Crystal, Symmetry, Theory, Remark, E_form [eV atom⁻¹], measured
NiCu₃, P4/mmm, mBEEF, doubtful: it includes the strain energy of another functional's geometry, 0.0, -
Hf₉TaNb₂O₃, P3̄m1, DFT-r2SCAN, -, -1.1, -
TaNb₂Mo₃, Amm2, PET-MAD-S 1.6 (machine-learned potential), -, -0.1, -
MoCrAsP₃, Cm, DFT-r2SCAN, -, -0.3, -
LaAuZn₂In, I4̄m2, DFT-HSE06, doubtful: it includes the strain energy of another functional's geometry, -0.5, -
ordered MgS₀.₂Te₀.₂Se₀.₆, Cm, PET-MAD-S 1.6 (machine-learned potential), -, -1.4, -
Au₃In₂Bi, Cmcm, DFT-PBEsol, -, -0.2, -
SrBe₂N₂, I4/mcm, DFT-PBEsol, -, -1.1, -
Na₆H₂ClF₃, Cm, SevenNet-l3i5 (machine-learned potential), -, -1.7, -
Ta₄Ir₅Zn, P4/mmm, r2SCAN+rVV10, doubtful: it includes the strain energy of another functional's geometry, -0.6, -
ordered In₀.₁Ga₀.₁Al₀.₈As₀.₄Sb₀.₆, Pm, revTPSS, doubtful: it includes the strain energy of another functional's geometry, -0.2, -
GeS2, P21/c, r2SCAN+D3(BJ), -, -0.5, GeS2 (phase not stated): formation enthalpy -125.4 kJ/mol (298 K)